Calculated properties

HfSnS₄ (Imma), Al_{Hf} center, 1-in-4 replacement by MS2 (remark: doubtful: it includes the strain energy of another functional's geometry) -> energy of substitution 2.73 eV
La₃Cu₃Bi₄ (I4̄3d), Sb_{Bi} center, 1-in-16 replacement by DFT (LDA) (remark: doubtful: it includes the strain energy of another functional's geometry) -> energy of substitution -0.42 eV
Y₄Pd₂Ag (R3̄m), Co_{Pd} center, 1-in-8 replacement by r²SCAN+rVV10 (remark: doubtful: it includes the strain energy of another functional's geometry) -> energy of substitution 1.71 eV
1T-NbTe₂ (P3̄m1), Ti_{Nb} center, 1-in-9 replacement by DFT (LDA) (remark: doubtful: it includes the strain energy of another functional's geometry) -> energy of substitution -1.01 eV
Ca₂Al₂O₅ (Ima2), Sr_{Ca} center, 1-in-8 replacement by DFT-HSE06 (remark: doubtful: it includes the strain energy of another functional's geometry) -> energy of substitution 0.54 eV
Zr₂Zn₃Al₃ (Pmmm), Hf_{Zr} center, 1-in-8 replacement by r²SCAN+SOC (remark: doubtful: it includes the strain energy of another functional's geometry) -> energy of substitution 0.37 eV
Sn₂TiO₄ (P4₂/mbc), Au_{Sn} center, 1-in-8 replacement by DFT-r2SCAN -> energy of substitution 2.39 eV
ilmenite ZnSnO₃, Sc_{Zn} center, 1-in-8 replacement by DFT-HSE06 (remark: doubtful: it includes the strain energy of another functional's geometry) -> energy of substitution -4.04 eV
LaAgCdP₂ (P3m1), Co_{Ag} center, 1-in-9 replacement by DFT-HSE06 (remark: doubtful: it includes the strain energy of another functional's geometry) -> energy of substitution -0.33 eV
Cs₂Li₂HfSe₄ (C222), Rb_{Cs} center, 1-in-8 replacement by DFT-PBEsol -> energy of substitution 0.18 eV
In₃Al₃P₅Sb (Pm), Pb_{In} center (next to 4 P), 1-in-6 replacement by DFT (LDA) (remark: doubtful: it includes the strain energy of another functional's geometry) -> energy of substitution 1.44 eV
Ti₂Rh (I4/mmm), Li_{Rh} center, 1-in-9 replacement by r²SCAN+SOC -> energy of substitution 2.40 eV
Ba₂Zn₄InGe₃ (P4̄m2), Cd_{In} center, 1-in-4 replacement by DFT-HSE06 -> energy of substitution 0.35 eV
gamma-TiAl (P4/mmm), Ge substituting for Al, 1 in 16 by SevenNet-0 (machine-learned potential) -> energy of substitution -0.48 eV
YAu₂Al₄Si (P4/nmm), Pt_{Au} center (5-fold site), 1-in-8 replacement by DFT-HSE06 -> energy of substitution -1.76 eV
Mg₃Sc₂Ru (P4/mmm), Ca_{Mg} center (next to 12 Mg), 1-in-27 replacement by r²SCAN+rVV10 -> energy of substitution 0.25 eV
Hf₃TaAl₂C₂ (P3m1), Y_{Hf} center (site 2 of 3), 1-in-12 replacement by r²SCAN+SOC (remark: doubtful: it includes the strain energy of another functional's geometry) -> energy of substitution 1.39 eV
Ir₂RhGa₄ (I4/mmm), Ag_{Rh} center, 1-in-4 replacement by DFT-PBEsol -> energy of substitution 1.86 eV
ScCrO₄ (Cmcm), vanadium dopant on a Cr site, 1-in-6 replacement by DFT-PBEsol -> energy of substitution -2.39 eV
CsIF₆ (R3̄), Cl_{F} center, 1-in-18 replacement by DFT-HSE06 -> energy of substitution 1.05 eV
wurtz-stannite Cu₂ZnSiS₄, Ge_{Si} center, 1-in-4 replacement by DFT-PBEsol -> energy of substitution 0.89 eV
Mg₂Hf₂Ti (I4/mmm), Cu_{Mg} center, 1-in-10 replacement by MACE-MPA-0 (machine-learned potential) -> energy of substitution 0.02 eV
beta-Nb₂C, Hf_{Nb} center, 1-in-18 replacement by DFT-PBEsol -> energy of substitution 0.02 eV
ZrNbSi₂As₂ (P4mm), Ti_{Zr} center, 1-in-4 replacement by DFT-r2SCAN -> energy of substitution 0.57 eV
In₃B₃P₅As (P3m1), Al_{In} center (site 2 of 3), 1-in-9 replacement by r²SCAN+SOC -> energy of substitution -1.41 eV
ZrNbW4 (F-43m), Hf substituting for Zr, 1 in 4 by BLYP (remark: doubtful: it includes the strain energy of another functional's geometry) -> energy of substitution -0.06 eV
Cd₅ZnSe₆ (P1), Au_{Cd} center (site 1 of 5), 1-in-10 replacement by vdW-DF2 (remark: doubtful: it includes the strain energy of another functional's geometry) -> energy of substitution 2.41 eV
Sn₂Ge₂STe₃ (R3m), Sb_{Sn} center (3-fold site), 1-in-8 replacement by PET-OMat-S (machine-learned potential) -> energy of substitution 0.79 eV
BaBi₂O₆ (P3̄1m), P_{O} center, 1-in-18 replacement by r²SCAN+D3(BJ)-ATM -> energy of substitution 2.09 eV
CaAs₂ (Pnma), Ge_{As} center (7-fold site), 1-in-16 replacement by DFT-PBEsol -> energy of substitution 0.54 eV
Ni₃InC (R3̄m), N_{C} center, 1-in-7 replacement by MS1 (remark: doubtful: it includes the strain energy of another functional's geometry) -> energy of substitution -0.40 eV
Ca₂Ir₃PtSi₄ (C222), Mn_{Ir} center (4-fold site), 1-in-9 replacement by DFT-HSE06 (remark: doubtful) -> energy of substitution 1.62 eV